Calculated properties

AcAgOSe in P4/nmm, (110) in-plane biaxial strain of +1.5% by r2SCAN+D3(BJ) -> static permittivity 19.5
BaScLiSSe2 in Cmcm, (100) in-plane biaxial strain of +2% by PBEsol -> static permittivity 19.7
Zn2SnSiSbP3 in P1 by PBEsol (remark: doubtful) -> static permittivity 15.8
CsRbNaAlH6 in F-43m by PBEsol -> static permittivity 8.7
NaAlSe2 in I4/mcm by r2SCAN -> static permittivity 12.6
Mo3WO12 in P1, +3% biaxial strain in the (001) plane by PBEsol -> static permittivity 49.7
tin dioxide (SnO2) in Pmn21 by r2SCAN (remark: doubtful: this method may have relaxed the cell to another structure than the given one) -> static permittivity 40.0; vs measured: SnO2 (cassiterite, P42/mnm): static permittivity = 14 (natural mineral grains)
ZnTe in F-43m, +2.25% shear strain between [001] and [110] by PBEsol (remark: doubtful) -> static permittivity 11.5; vs measured: unstrained ZnTe (cubic, F-43m): static permittivity = 10.4 (300 K)
CdMgSSe in R3m, (0001) in-plane biaxial strain of +0.75% by PBEsol (remark: doubtful) -> static permittivity 8.7
indium niobate (InNbO4) in C2/m by PBEsol -> static permittivity 19.4
BeZn4SeTe4 in Imm2, -1.5% biaxial strain in the (001) plane by PBEsol -> static permittivity 10.9
SnGe5N8 in Pm by r2SCAN -> static permittivity 10.6